The reaction MoOF4 → MoOF3* + F* at a full inhibitor layer of aniline (bound by aniline → C6H6N* + ½ H2; 4.5 per nm²) on clean TiN(100) surface (in-plane cell area 1.78 nm²) was studied in r2SCAN+rVV10 (remark: not checked against measurements; other bonds change too; the inhibitors move aside, over an unknown barrier), where its final-state energy with products adsorbed, relative to reactants at infinite separation equals -3.43 eV. the reaction cyclo[C(CHCH2)CH(O)CHCHCHCH]* → cyclo[C(CHCH)CH(O)CHCHCHCH]* + H* on Ru(10-15) was studied in optB88-vdW//rev-vdW-DF2 (remark: not checked against measurements), where its energy change of the surface reaction, each species adsorbed on its own equals 0.17 eV. The reaction Ru(acac)2(CO)2 → Ru(acac)2(CO)* + CO (Ru(acac)2(CO)2 = bis(acetylacetonato)dicarbonylruthenium) at a full inhibitor layer of acetic acid (bound by AcOH + OH* → C2H3O2* + H2O; 3.4 per nm²) on amorphous SiO2 with 4.1 OH per nm² (1.45 nm² cell) was studied in optB88-vdW//r2SCAN+rVV10 (remark: not checked against measurements; one patch of a glass that a learned potential made; the slab has a lower form), where its final-state energy with products adsorbed, relative to reactants at infinite separation equals 0.65 eV. splitting of chemisorbed or physisorbed Al(CH3)3Cl into Al(CH3)2Cl* + CH3* on aluminum-terminated θ-CuAl2(001) was studied in rev-vdW-DF2 (remark: this method puts whole depositions too far uphill), where its energy change of the surface reaction, each species adsorbed on its own equals -0.54 eV. the surface reaction c-C6(ads) → chain-C6(ads) on Rh(111) (chain-C6: a chain of bare carbon atoms, ring-C6: a ring of bare carbon atoms) was studied in RPBE//rev-vdW-DF2 (remark: not checked against measurements), where its energy change of the surface reaction, each species adsorbed on its own equals -0.43 eV. Within rev-vdW-DF2//r2SCAN+rVV10, the reaction [C6H5S]* + RuO4 → [C6H5S]ORuO3* at a full inhibitor layer of benzenethiol (bound by PhSH → C6H5S* + ½ H2; 5.4 per nm²), less one molecule per cell, on bare Cu(111) (1.48 nm² cell) (remark: not checked against measurements) is found to have a final-state energy with products adsorbed, relative to reactants at infinite separation of -1.31 eV. Within optB88-vdW//r2SCAN+rVV10, the reaction O-[C3H9Si]* + MoCl5 → O-MoCl4* + [C3H9Si]Cl at a full inhibitor layer of (dimethylamino)trimethylsilane (bound by SiMe3(NMe2) + H* → SiC3H9* + C2H7N; 2.7 per nm²), less one molecule per cell, on a-WO3 surface (4.1 OH nm⁻²) representing the native oxide of tungsten (in-plane cell area 1.46 nm²) (remark: not checked against measurements; one patch of a glass that a learned potential made) is found to have a final-state energy with products adsorbed, relative to reactants at infinite separation of 0.01 eV. the reaction Ti(CH3CH(CH2)O)(CH3CH(CH3)O)* → Ti(CH3CH(CH3)O)* + CH3CH(CH2)O* on Si/Ti-terminated C54-TiSi2(131) (axes a < b < c) was studied in RPBE//rev-vdW-DF2 (remark: this method puts whole depositions too far uphill), where its energy change of the surface reaction, each species adsorbed on its own equals 0.84 eV. The reaction SiMe3Cl → SiC3H9* + Cl* (SiMe3Cl = chlorotrimethylsilane) on amorphous Al2O3 with 7.2 OH/nm² (in-plane cell area 1.11 nm²) was studied in rev-vdW-DF2//r2SCAN+rVV10 (remark: not checked against measurements; one patch of a glass that a learned potential made; the slab has a lower form), where its final-state energy with products adsorbed, relative to reactants at infinite separation equals -0.77 eV. the surface reaction SiHI2_ads → SiI2_ads + H_ads on single-crystal Mo(111) was studied in rev-vdW-DF2 (remark: not checked against measurements), where its energy change of the surface reaction, each species adsorbed on its own equals -0.42 eV. Within r2SCAN+rVV10, the reaction Si-H* + MoOCl4 → Si-MoOCl3* + HCl on 4H-SiC(0001), with one H on each top Si atom (0.98 nm² cell) (remark: not checked against measurements; a structure isn't fully relaxed; on the hexagonally stacked one of this polytype's two terraces; the product isn't quite the equation's) is found to have a final-state energy with products adsorbed, relative to reactants at infinite separation of 1.71 eV. The reaction SiMe2Cl2 → SiC2H6Cl* + Cl* (SiMe2Cl2 = dichlorodimethylsilane) on a-Si3N4 slab terminated by NH2 (4.3 nm⁻²) and NH (4.3 nm⁻²) (in-plane cell area 1.16 nm²) was studied in optB88-vdW//r2SCAN+rVV10 (remark: not checked against measurements; its edge-sharing tetrahedra may be unusually reactive; one patch of a glass that a learned potential made; the slab has a lower form), where its final-state energy with products adsorbed, relative to reactants at infinite separation equals -0.95 eV. SiI2N(CH3)2* → N(CH3)2* + SiI2* on the Si-terminated TiSi(210) surface (b < c < a) was studied in RPBE//rev-vdW-DF2 (remark: not checked against measurements; a bond is so stretched that an adsorbate may be little more than its pieces), where its energy change of the surface reaction, each species adsorbed on its own equals 0.42 eV. The reaction Hf(NMe2)4 → Hf(NMe2)3* + NMe2* (Hf(NMe2)4 = tetrakis(dimethylamido)hafnium) at a full inhibitor layer of bis(dimethylamino)dimethylsilane (bound by SiMe2(NMe2)2 → SiC4H12N* + C2H6N*; 1.3 per nm²) on W(110) (clean surface) (in-plane cell area 1.48 nm²) was studied in rev-vdW-DF2//r2SCAN+rVV10 (remark: not checked against measurements; the inhibitors move aside, over an unknown barrier), where its final-state energy with products adsorbed, relative to reactants at infinite separation equals 1.17 eV. the elementary step CH3OH* → CH2OH* + H* at the Al/Sc-terminated (111) surface of Al3Sc was studied in optB88-vdW//rev-vdW-DF2 (remark: not checked against measurements), where its energy change of the surface reaction, each species adsorbed on its own equals 0.14 eV. Within rev-vdW-DF2 on r2SCAN+rVV10 geometries, the reaction As-As + H2O → As-OH + H-As of one molecule with one As-As bond in a-As2Se3 (at one 2.48 Å bond picked as typical, with the attacked As bonded to 2 Se and 1 As, and the leaving As to 2 Se and 1 As at angles of 87° and 88° to the bond) (remark: the same calculation in r2SCAN+rVV10 missed its lab check on reaction energies; a learned potential made the glass) is found to have a Δ_rE relative to the infinitely separated molecule and glass, negative if exoergic of 0.89 eV. Within rev-vdW-DF2//r2SCAN+rVV10, the ligand transfer F* + Si(CH3)4 → CH3* + SiF(CH3)3, which hands CH3 to a top Sc atom (originally bonded to 5 F) on ScF3(100), fivefold site (1.62 nm² slab cell) (remark: not checked against measurements; the product has a lower form) is found to have a ΔE (separated reactants → separated products) of 1.62 eV and a product desorption energy of 1.29 eV. the CH3N(C)CH2* + O* → CH3N(C)CH* + OH* step on the (111) surface of Ni was studied in r2SCAN+rVV10//rev-vdW-DF2 (remark: not checked against measurements), where its energy change of the surface reaction, each species adsorbed on its own equals 0.16 eV. Within optB88-vdW//rev-vdW-DF2, the reaction Ir(C2H4)(Cp)* → Ir(Cp)* + C2H4* on Ir(211) (remark: this method puts whole depositions too far uphill) is found to have an energy change of the surface reaction, each species adsorbed on its own of -0.91 eV. The etch step *PtCl2 + *Cl → PtCl3(g) (the Pt is an adatom, and takes Cl from the terrace) on Pt(111) with 0.9×10¹⁴ Cl/cm² on its terrace (1.07 nm² slab cell) was studied in RPBE//r2SCAN+rVV10 (remark: not checked against measurements; its electronic state is in doubt; the open-shell product is less sure), where its E_rxn to the isolated products equals 1.88 eV and its product desorption energy equals 2.27 eV. The reaction Hf-N + NH3 → Hf-NH2 + H-N of one molecule with one Hf-N bond in amorphous Hf2Si2O5N2 (at one 2.01 Å bond picked for a low transition state and for a low product, with the attacked Hf bonded to 4 O and 2 N, and the leaving N to 2 Si and 1 Hf at angles of 121° and 138° to the bond) was studied in rev-vdW-DF2 on r2SCAN+rVV10 geometries (remark: the same calculation in r2SCAN+rVV10 missed its lab check on reaction energies; a learned potential made the glass; other bonds change too; the search is unsure in glasses with a metal; the attacked bond doesn't fully break), where its Δ_rE relative to the infinitely separated molecule and glass, negative if exoergic equals -1.32 eV. Within optB88-vdW//rev-vdW-DF2, CH3NHC(a) → CH2NHC(a) + H(a) on the Si-terminated (111) face of CoSi2 (remark: not checked against measurements) is found to have an energy change of the surface reaction, each species adsorbed on its own of 0.14 eV. The reaction O-H* + HfCpCl3 → O-Hf(C5H5)Cl2* + HCl (HfCpCl3 = trichloro(cyclopentadienyl)hafnium) on amorphous MoO3 with 4.1 OH per nm² (a model of molybdenum's native oxide) (1.46 nm² cell) was studied in HSE06-D3(BJ)//r2SCAN+rVV10 (remark: not checked against measurements; one patch of a glass that a learned potential made), where its final-state energy with products adsorbed, relative to reactants at infinite separation equals -0.47 eV, its reaction energy between isolated reactants and isolated products equals 0.10 eV and its desorption energy of the gaseous by-product equals 0.57 eV. CHCHCHCC* dissociation to CHCHCC* + CH* on Al3Ta(110)-Al was studied in r2SCAN+rVV10//rev-vdW-DF2 (remark: not checked against measurements), where its energy change of the surface reaction, each species adsorbed on its own equals 0.52 eV. CH3CH(CH3)NC(CH3)NC(CH)CH3(a) → CH3CH(CH3)NC(CH3)N(a) + CH3CCH(a), CoSi(100), Co/Si termination was studied in rev-vdW-DF2 (remark: not checked against measurements), where its energy change of the surface reaction, each species adsorbed on its own equals 0.01 eV. the elementary step SiHF* + * → SiF* + H* on tetragonal WSi2(112) with Si termination was studied in optB88-vdW//rev-vdW-DF2 (remark: not checked against measurements; the surface itself rearranges), where its energy change of the surface reaction, each species adsorbed on its own equals -0.03 eV. COOH* → CO2* + H* on the Sc/Si-terminated ScSi(010) surface (lattice constants c < a < b) was studied in optB88-vdW//rev-vdW-DF2 (remark: not checked against measurements; the program warned about an electronic state), where its energy change of the surface reaction, each species adsorbed on its own equals -1.39 eV. The reaction Ru(tmm)(CO)3 → Ru(tmm)(CO)2* + CO (Ru(tmm)(CO)3 = tricarbonyl(trimethylenemethane)ruthenium) on amorphous HfO2 with 6.7 OH/nm² (in-plane cell area 1.19 nm²) was studied in optB88-vdW//r2SCAN+rVV10 (remark: not checked against measurements; one patch of a glass that a learned potential made), where its final-state energy with products adsorbed, relative to reactants at infinite separation equals 0.23 eV, its reaction energy between isolated reactants and isolated products equals 0.62 eV and its desorption energy of the gaseous by-product equals 0.39 eV. the reaction HCN* → CN* + H* on Si-terminated Mo5Si3(110) was studied in rev-vdW-DF2 (remark: not checked against measurements), where its energy change of the surface reaction, each species adsorbed on its own equals -0.18 eV. Within optB88-vdW//rev-vdW-DF2, the elementary step cyclo[CH(SiCl2)CHCHCHCH]* → cyclo[CH(SiCl)CHCHCHCH]* + Cl* over Si-terminated RhSi(011) (MnP structure, lattice parameters b < a < c) (remark: not checked against measurements) is found to have an energy change of the surface reaction, each species adsorbed on its own of 0.10 eV. Within rev-vdW-DF2 on r2SCAN+rVV10 geometries, the reaction Si-C + H2O → Si-OH + H-C of one molecule with one Si-C bond in organosilicate glass (SiCOH) with 25% of its bridges as Si-CH2-Si (Si32C16O48H32 model) (mean from a sample of 3 typical bonds) (remark: the same calculation in r2SCAN+rVV10 missed its lab check on reaction energies; the glass is a bond-switching model) is found to have a Δ_rE relative to the infinitely separated molecule and glass, negative if exoergic of -0.24 eV. Within rev-vdW-DF2, the elementary step CH2N* → HCN* + H* at the Hf/N-terminated (100) surface of HfN (remark: not checked against measurements; the program warned about an electronic state) is found to have an energy change of the surface reaction, each species adsorbed on its own of -0.11 eV.